Pb5S2Se3 (space group Immm), at 0.5 GPa
functional: MACE-MPA-0 (machine-learned potential)
volume: 28.8 Å³ per atom

ZnCdTe2 (zinc cadmium telluride) (space group P-4m2)
functional: GGA-PBE
remark: without LO-TO splitting
highest zone-center phonon frequency: 159 cm⁻¹

K4PbI6 (space group Pbam)
functional: GGA-PBEsol
volume: 40.6 Å³ per atom

WMo2S6 (tungsten molybdenum sulfide) (space group Cm), (001)-plane biaxial strain: +1.5%
functional: GFN1-xTB (tight binding)
hole mass (harmonic mean over directions): 0.851 m_e
energy relative to the unstrained cell: 4.877 meV/atom
mean in-plane stress, positive in tension: 2.938 GPa

SnZnTe2 (tin zinc telluride) (space group R-3m)
functional: PW91
density of states within about 0.2 eV of the Fermi level: 0.320 states/eV per atom
mean Fermi velocity: 7.743 10⁵ m/s

CdZnO2 (space group R3m), +0.5% biaxial strain in the (0001) plane
functional: GGA-PBEsol
volume: 13.9 Å³ per atom

PbSnSSe (space group Pmm2), +3.6% shear strain between [100] and [010]
functional: PET-OMat-S (machine-learned potential)
energy relative to the unstrained cell: 1.459 meV/atom
shear stress: 0.470 GPa

ScPb2NbO6 (scandium lead niobium oxide) (space group Pmm2), uniaxial strain ∥ [010]: +1%
functional: r²SCAN
lattice constant a: 4.014 Å
lattice constant b: 8.169 Å
lattice constant c: 4.259 Å
density: 7.710 g/cm³
mean distance to the nearest neighbour: 2.043 Å
shortest distance from O to its first shell of neighbours: 1.816 Å

Cs6CuAgO2 (space group P-6m2), -1% biaxial strain in the (0001) plane
functional: r²SCAN
volume: 39.5 Å³ per atom

InAl5P2As4 (space group Pmm2)
functional: HSE06@PBE
computed band gap: 1.89 eV

Ti6CP5 (space group P2/m)
functional: SevenNet-l3i5 (machine-learned potential)
shear modulus (Hill average): 54.04 GPa
Young's modulus (Hill average): 144.0 GPa

t-Se
functional: r2SCAN+D3(BJ)
computed band gap: 1.11 eV
experiment: band gap 1.8 eV (298 K)